Calculated properties

amorphous SiO2 with 4.1 OH per nm², reaction O-H* + SiPh(OMe)3 → O-SiPh(OMe)2* + MeOH (first ligand exchange), 1.45 nm² cell; r²SCAN+rVV10 (remark: one patch of a glass that a learned potential made); R(H-O) in the transition-state geometry, new bond: 1.15 Å; R(Si-O) in the transition-state geometry, new bond: 2.08 Å; d(O–H) at the TS (bond cleaved): 1.27 Å; d(Si–O) at the TS (bond cleaved): 1.77 Å; lower limit of the transition-state imaginary frequency: 791 cm⁻¹